Calculated properties

[DFT (r2SCAN)] monoclinic ZrO2 (#14), nearest-neighbor Mg_Zr–Nb_Zr pair, most stable geometry for each charge state (remark: the pair may not be bound; not checked against measurements): transition level above valence band (-2/-3) = 4.10 eV, pressure coefficient of the transition level's height above the valence band (-2/-3) = 31 meV/GPa, pressure coefficient of the transition level's depth below the conduction band (-2/-3) = -31 meV/GPa
[DD-r2SCAN] hexagonal GaN, nearest-neighbor Ge_Ga–N_i pair, spin state with total moment 2 μB for defect charge +2 and 1 μB for defect charge +1 (remark: the pair isn't bound at some charges): transition level above valence band (+2/+1) = 1.43 eV, transition level below conduction band (+2/+1) = 2.26 eV